DFT (r2SCAN) run on HfSn2 in No. 70 finished: magnetic moment = 0.00 μB per atom
DFT (r2SCAN) run on RbNa2Al4Ti6N13 in No. 164 finished: magnetic moment = 0.00 μB per atom
SCAN run on Cr2RhO6 in No. 65 finished: magnetic moment = 0.37 μB per atom
DFT (r2SCAN) run on Ti3ZnC2O2 in No. 164 finished: magnetic moment = 0.00 μB per atom
DFT (r2SCAN) run on Sc2Ti6WN9 in R3m finished: magnetic moment = 0.00 μB per atom
r2SCAN+rVV10 run on KBiTeS in F-43m finished: magnetic moment = 0.00 μB per atom
DFT (r2SCAN) run on MnTcSi14N32 in No. 2 finished: magnetic moment = 0.00 μB per atom
DFT (PBEsol) run on Ta2CdC in R-3m finished: magnetic moment = 0.00 μB per atom
DFT (r2SCAN) run on ordered NiGe0.875Si0.125 in No. 6 finished: magnetic moment = 0.00 μB per atom
DFT (r2SCAN) run on Mo5TcGe6Si6 in P2/c finished: magnetic moment = 0.00 μB per atom
DFT (r2SCAN) run on Cu7S4 in No. 215 finished: magnetic moment = 0.00 μB per atom
DFT (r2SCAN) run on Cr3B2 in No. 127 finished: magnetic moment = 0.07 μB per atom
B3LYP run on RhBO3 in No. 167 finished: magnetic moment = 0.00 μB per atom
DFT (r2SCAN) run on Ra2PtAu2 in No. 63 finished: magnetic moment = 0.00 μB per atom
DFT (r2SCAN) run on Ga12O17 in No. 2 finished: magnetic moment = 0.00 μB per atom
DFT (r2SCAN) run on LiAlAs in No. 164 finished: magnetic moment = 0.00 μB per atom
DFT (r2SCAN) run on Hf2CN in No. 141 finished: magnetic moment = 0.00 μB per atom
DFT (r2SCAN) run on Pt3Tl2 in P63/mmc finished: magnetic moment = 0.00 μB per atom
DFT (r2SCAN) run on HfPtSi in No. 62 finished: magnetic moment = 0.00 μB per atom
DFT (PBEsol) run on Zn3Ge5Re4O6N10 in No. 160 finished: magnetic moment = 0.00 μB per atom
DFT (r2SCAN) run on ZrAl2Ge in No. 51 finished: magnetic moment = 0.00 μB per atom
DFT (r2SCAN) run on Pd6Cu3Al in No. 11 finished: magnetic moment = 0.00 μB per atom
r2SCAN+rVV10 run on Nb2GeC MAX phase finished: magnetic moment = 0.00 μB per atom
DFT (r2SCAN) run on ordered Fe3Sb1.5As0.5 in No. 176 finished: magnetic moment = 1.57 μB per atom
r2SCAN+rVV10 run on KHf2Se4 in No. 11 finished: magnetic moment = 0.00 μB per atom
DFT (PBEsol) run on Cs3Nb8O12 in I4mm finished: magnetic moment = 0.00 μB per atom
r2SCAN+rVV10 run on ordered K0.5Li0.5YGeS3 in No. 2 finished: magnetic moment = 0.00 μB per atom
hybrid DFT (HSE06) run on MgNiTi3SnO10 in No. 2 (remark: the magnetic order is undecided) finished: magnetic moment = 0.00 μB per atom
DFT (r2SCAN) run on KYHfS4 in No. 51 finished: magnetic moment = 0.00 μB per atom
DFT (r2SCAN) run on VCo3 in No. 221 finished: magnetic moment = 0.46 μB per atom
r2SCAN+rVV10 run on BaY2O2 in No. 139 finished: magnetic moment = 0.00 μB per atom
DFT (r2SCAN) run on TiCoRu2Al2 in No. 156 (remark: the magnetic order is undecided) finished: magnetic moment = 0.02 μB per atom